Calculated properties

polar orthorhombic (Pca21) ZrO2 with Er on 6.25% of the cation sites and compensating vacancies on 1.56% of the O sites, cell and ions relaxed to zero stress, single Zr30Er2O63 SQS cell, single-domain state, 1 along the long axis, 3 along P measured from the fluorite phase
functional: DFT (r2SCAN)
remark: not checked against measurements
elastic constant C11: 339 GPa
elastic constant C22: 374 GPa
elastic constant C33: 373 GPa
elastic constant C23: 125 GPa
elastic constant C13: 105 GPa
elastic constant C12: 135 GPa

the gas-phase dissociation Ga(CF3) → Ga + CF3
functional: PBE0-D3(BJ)//ωB97X-D3(BJ)
remark: not checked against measurements
BDE(0 K): 2.63 eV